rev-vdW-DF2 predicts that adsorbed cyclo-CH2CH2CH2CHCH on the (211) surface of rhodium has a shortest bond from adsorbate C to surface Rh of 2.11 Å and a longest C-C bond length within the adsorbate of 1.54 Å.
rev-vdW-DF2 predicts that adsorbed CH3CH2CH2CH on Al/Rh-terminated RhAl(110) has a shortest bond from adsorbate C to surface Rh of 2.16 Å, a shortest bond from adsorbate C to surface Al of 2.19 Å, a shortest bond from adsorbate H to surface Al of 1.93 Å and a longest C-C bond length within the adsorbate of 1.54 Å.